Computed values

Crystal  Symmetry  Functional  Result
RbHIBr  R3m, no. 160  r2SCAN+rVV10  volume 44.3 Å³/atom
VReSi4  F222  r²SCAN  volume 12.6 Å³/atom
ThSbN  I4/mmm, no. 139  r2SCAN+rVV10  energy of formation -1.49 eV/atom
ThBi  Fm-3m  isotropic Eliashberg theory in PBEsol, with spin-orbit coupling  superconducting temperature by isotropic Eliashberg theory, with spin-orbit coupling 0.1 K
Cu₃VSe₄ (copper vanadium selenide)  P-43m, no. 215  r²SCAN  net moment 0.00 μB/atom
InHfTaN4  Ima2  r²SCAN  electronic permittivity 8.26; lowest optical vibration at Γ 39 cm⁻¹; highest vibration at Γ, with the longitudinal shift 792 cm⁻¹; mean frequency of the polar vibrations 186 cm⁻¹
PdTh2Te6  C2/m  r2SCAN+rVV10  highest plasma frequency 4.16 eV; ratio of the highest to the middle plasma frequency 4.3
Hf₂BBi  P-6m2, no. 187  r2SCAN+rVV10  net moment 0.00 μB/atom
SrLiP  Pnma, no. 62  r2SCAN+rVV10  static permittivity 17.2
Zn₇MoLi₂  Cmmm, no. 65  a learned potential, at 300 K with vibrations, on a structure that the potential relaxed and DFT didn't  volume at 300 K with vibrations by a learned potential 14.60 Å³ per atom
CaNiAl9  P63/mmc  r²SCAN  phonon-limited resistivity at 300 K along the best direction 14.45 μΩ cm
CdPtSr  Pnma, no. 62  r2SCAN, from the optical spectrum  plasma energy of the free electrons 4.01 eV